Fe₃GaAl [R-3m, rhombohedral], (10-11) facet, 16.7 Å film by r2SCAN => electronic density of states near the Fermi level (within about 0.2 eV) 0.465 states/eV per atom, spin polarization near EF -10.24 %, largest single-site spin moment (m_max) 2.720 μB
Pt₅Ag₆ [C2/m, monoclinic], (001) facet, 13.3 Å film by PBEsol => electronic density of states near the Fermi level (within about 0.2 eV) 0.533 states/eV per atom
Hf₃IrAu₂Al₃ [P-62m, hexagonal] by SG4 => electronic density of states near the Fermi level (within about 0.2 eV) 0.507 states/eV per atom
Sc₄Co₂Au, (0001)-oriented slab, about 14 Å thick (on the ordered crystal's own axes) by PBEsol => electronic density of states near the Fermi level (within about 0.2 eV) 0.665 states/eV per atom
LuBiO₂ [R-3m, rhombohedral] by HSE06 => electronic density of states near the Fermi level (within about 0.2 eV) 0.099 states/eV per atom
Fe3PtNi3 [I4mm] by HSE06 => electronic density of states near the Fermi level (within about 0.2 eV) 0.313 states/eV per atom, spin polarization near EF -31.94 %, largest single-site spin moment (m_max) 3.397 μB
IrIn [C2/m, monoclinic] by MS-PBEl => electronic density of states near the Fermi level (within about 0.2 eV) 0.625 states/eV per atom
Mg₂LaInSi [I4mm, tetragonal], (100) facet, 6.6 Å film by PBEsol (remark: doubtful) => electronic density of states near the Fermi level (within about 0.2 eV) 0.830 states/eV per atom